YBi(BO3)2 (#148); DFT (r2SCAN); ΔE_hull: 23 meV atom⁻¹; crystal binding energy relative to isolated atoms: 6.24 eV/atom; crystal density: 5.54 g/cm³; DFT+SOC formation energy: -2.603 eV/atom